Simulation summary

* orthorhombic BaCu3InS4 in Ama2, no. 40: r2SCAN meta-GGA (remark: without LO-TO splitting) highest zone-center phonon frequency 337 cm⁻¹
* orthorhombic Ca5In2Sb6 in Pbam, no. 55: r2SCAN+rVV10 (remark: without LO-TO splitting) highest zone-center phonon frequency 222 cm⁻¹